{"formula": "clean 4H-SiC(112̄0) after uptake of 7.5 HCl/nm²", "case": "1.07 nm² supercell", "xc": "r2SCAN+rVV10", "Bader charge state (average net charge) of newly added H attached to 1 C [e]": 0.09, "d(H-C), mean for added H bonded to 1 C [angstrom]": 1.094}
{"formula": "bare Ru(0001)", "case": "band of the C-H stretch of CH bonded to two C and two Ru (one mode per cell) at the reacting site after the step RuCp2 → Ru(C5H5)* + C5H5*, 1.0 nm² cell", "xc": "rev-vdW-DF2", "remark": "not checked against measurements; the product may have lower forms", "infrared intensity per cell for polarization perpendicular to the surface [km/mol]": 0.0}